Computed values

With PBE+D3(BJ), we obtain for WMoSe₄ (space group No. 187) (+2.25% (0001) biaxial strain, out-of-plane dimension fixed) a ΔE vs. the undeformed cell of 13.27 meV atom⁻¹ and a mean in-plane stress (negative in compression) of 4.780 GPa.
Calculations on tin ditelluride (space group No. 227) (biaxially strained by -3% in the (001) plane) with DFT (LDA) yield a density ρ of 7.123 g/cm^3, an avg. NN distance rNN of 2.931 Å, a minimum first-shell distance around Te of 2.931 Å, a longest center-to-vertex distance in the Te coordination polyhedron of 2.984 Å and an ε⊥ (normal to the (001) plane) of 4.423 %.
With GFN1-xTB (tight binding), we obtain for Si₄GeSn₃ (space group No. 8) (remark: without LO-TO splitting) a highest optical phonon frequency at Γ of 425 1/cm.
With PET-OMat-S (machine-learned potential), we obtain for SrCaCu₂Sb₂ (space group No. 164) a cell volume per atom of 25 Å³ per atom.